Within r2SCAN meta-GGA, Li2BeO2 (space group I-42d, #122) is found to have a density of 2.36 g/cm³, an energy above the convex hull of competing phases of -9 meV/atom and an atomisation energy per atom of 4.92 eV per atom.
BP containing 10^18 Be atoms/cm³, grown at 1100 °C and anion richness 1 (0 = anion-poor, 1 = anion-rich) was studied in VASP (PBEsol) (remark: in holes, at the solubility limit), where its log10 doping limit (cm⁻³) equals 18.55.
CsBaScGe2O7 (space group P-1, #2) was studied in r2SCAN meta-GGA, where its net magnetization equals 0.0 μB per atom.
the Pd(100) surface kept at 330 K and dosed with gold at 0.002 ML/s was studied in VASP (PBE), where its adatom diffusion barrier on a flat terrace equals 0.601 eV, its step-down diffusion barrier equals 0.497 eV, its log10 of the island density in cm⁻² equals 12.14, its exposed seed area fraction after 1 ML of deposition equals 1.14 % and its share of atoms swapped into the seed layer equals 0.0 %.
Within r2SCAN meta-GGA, RhB(1 1 1) surface (space group Cmcm, #63) is found to have an E_surf of 1.8 J/m^2.
Within r2SCAN+rVV10, the (001) surface of TiGe3O8 (space group P-4m2) (against: Si) is found to have an E_vac − E_VBM (slab's XC functional) of 8.65 eV and an EA (slab functional) of 5.21 eV.
Within r2SCAN+rVV10, the (110) surface of Y2RuPd (space group Fm-3m) is found to have a work function of 3.6 eV.
KSiBO4 (space group I-4, #82) was studied in r2SCAN meta-GGA, where its density equals 2.74 g/cm³, its energy above the convex hull of competing phases equals 40 meV/atom and its atomisation energy per atom equals 6.00 eV per atom.
Within r2SCAN meta-GGA, Cs2Sn2O3 (space group Pnma, #62) is found to have a density of 4.71 g/cm³, an energy above the convex hull of competing phases of -68 meV/atom and an atomisation energy per atom of 3.92 eV per atom. Experiment gives Cs2Sn2O3 (Pnma) a density of 4.84 g/cm³ (orthorhombic).
Within GGA-PBE, ThTc (space group Cmcm, #63) is found to have a cell volume per atom of 23 Å³ per atom.
Within VASP (PBE+U), Ag(100)|NiO|MgO|NiO at +1.3% strain is found to have a work function of 3.60 eV, an ordering energy (ΔE_ord) of 64.0 meV and a separation work of 0.492 J/m^2.
GaSb containing 10^19.82 Zn atoms/cm³, grown at 450 °C and anion richness 0.5 (0 = anion-poor, 1 = anion-rich) was studied in HSE (33% exact exchange) defect energies in mass action, where its log10 of the free hole concentration p in cm⁻³ equals 19.82, its log₁₀ of the charge carried by compensating defects in e per cm³ equals 13.13 and its dopant chemical potential relative to saturation equals -0.230 eV.